Simulation summary

Task: estimate the r2SCAN+rVV10 result for triclinic C13H11N3O2S in P-1.
Answer: hole band mass in a direction inclined at 2° to [100] 2.9 m0 and hole effective mass mh* at 5° to the [01−1] axis 16 m0

Q: What does r2SCAN+rVV10 give for triclinic C16H32N6NiO14 in P-1?
A: The mh* (7° from c*) is 36 m0.

Q: What does DFT-r2SCAN give for rhombohedral Co2S3Sn3 in R-3?
A: The m* of holes parallel to the (001) plane is 0.32 m0 and the hole effective mass along the c axis is 0.26 m0.

Q: What does r2SCAN+rVV10 give for trigonal Cl6InLiSn in P-31c?
A: The m* of holes parallel to the (001) plane is 1.2 m0 and the hole effective mass along the c axis is 0.60 m0.

Task: estimate the DFT-r2SCAN result for monoclinic NaO7P2Yb in P21/c.
Answer: effective mass of holes in the b direction 22 m0 and a-axis hole effective mass 24 m0

Task: estimate the DFT-r2SCAN result for double perovskite La2O6PtZn.
Answer: effective mass of holes in the b direction 2.0 m0, hole band mass in a direction inclined at 15° to [100] 2.1 m0 and mh* (15° from c*) 2.6 m0

Task: estimate the r2SCAN+rVV10 result for monoclinic AgKSe2 in C2/c.
Answer: effective mass of holes in the b direction 0.31 m0, hole effective mass mh* at 17° to the [101] axis 0.95 m0 and hole effective mass mh* at 11° to the [10−1] axis 1.4 m0

Task: estimate the DFT-r2SCAN result for monoclinic BaF10Zr2 in C2/c.
Answer: hole eff. mass (6° from c) 12 m0

Task: estimate the r2SCAN+rVV10 result for monoclinic BeBr5CaK in C2/c.
Answer: effective hole mass along a direction tilted 8° from the normal to the b–c plane 2.1 m0, hole eff. mass (8° from c) 6.0 m0 and effective mass of holes in the b direction 7.6 m0

Task: estimate the DFT-r2SCAN result for Li2Sr3Zn2P4 in P-3m1.
Answer: m* of holes parallel to the (001) plane 0.39 m0 and hole effective mass along the c axis 0.90 m0

Q: What does DFT-r2SCAN give for monoclinic Ca5O6Pd in C2/m?
A: The hole band mass in a direction inclined at 18° to [100] is 42 m0.

Q: What does DFT-r2SCAN give for monoclinic AsNaO8V2 in C2/m?
A: The effective mass of holes in the b direction is 1.4 m0, the hole effective mass mh* at 20° to the [101] axis is 1.7 m0 and the hole effective mass mh* at 8° to the [10−1] axis is 33 m0.

Q: What does DFT-r2SCAN give for trigonal LaO6PdSb in P-31c?
A: The m* of holes parallel to the (001) plane is 7.0 m0 and the hole effective mass along the c axis is 3.7 m0.

Task: estimate the r2SCAN+U result for Ce3BiO4Cl4 in Pmm2.
Answer: effective mass of holes in the b direction 19 m0

Q: What does r2SCAN+rVV10 give for monoclinic Ho2PmSe6Tl3 in C2/m?
A: The hole effective mass perpendicular to the ab plane is 0.17 m0, the a-axis hole effective mass is 0.43 m0 and the effective mass of holes in the b direction is 0.43 m0.

Q: What does r2SCAN+rVV10 give for monoclinic CdRbScSe3 in P21/m?
A: The hole effective mass mh* at 4° to the [101] axis is 0.58 m0, the effective mass of holes in the b direction is 0.95 m0 and the hole effective mass mh* at 4° to the [10−1] axis is 5.2 m0.

Q: What does r2SCAN+rVV10 give for monoclinic C7H7LiO4 in P21/c?
A: The effective mass of holes in the b direction is 6.1 m0 and the hole effective mass mh* at 13° to the [10−1] axis is 45 m0.

Task: estimate the DFT-r2SCAN result for orthorhombic As2BaZn2.
Answer: a-axis hole effective mass 0.24 m0, hole effective mass along the c axis 0.77 m0 and effective mass of holes in the b direction 0.86 m0

Q: What does DFT-r2SCAN give for monoclinic SrTiO3 (strontium titanium trioxide) in P21/m?
A: The mh* (12° from c*) is 1.8 m0, the effective mass of holes in the b direction is 1.9 m0 and the hole band mass in a direction inclined at 12° to [100] is 14 m0.

Q: What does DFT-r2SCAN give for rhombohedral CsLaO2 in R-3m?
A: The m* of holes parallel to the (001) plane is 1.6 m0 and the hole effective mass along the c axis is 1.9 m0.

Q: What does r2SCAN+rVV10 give for orthorhombic Ba2BiFeS5 in Pnma?
A: The effective mass of holes in the b direction is 10 m0, the a-axis hole effective mass is 14 m0 and the hole effective mass along the c axis is 32 m0.

Q: What does DFT-r2SCAN give for monoclinic B3Li6NdO9 in P21/c?
A: The effective mass of holes in the b direction is 1.4 m0, the effective hole mass along a direction tilted 9° from the normal to the b–c plane is 2.6 m0 and the hole eff. mass (9° from c) is 5.4 m0.

Q: What does r2SCAN+rVV10 give for orthorhombic Cs2Mn3S4 in Ibam?
A: The a-axis hole effective mass is 1.9 m0 and the effective mass of holes in the b direction is 11 m0.

Task: estimate the r2SCAN+U result for triclinic Al16Ca5Cr2O48Si2Y7 in P1.
Answer: hole effective mass mh* at 8° to the [101] axis 6.2 m0 and hole effective mass mh* at 9° to the [10−1] axis 41 m0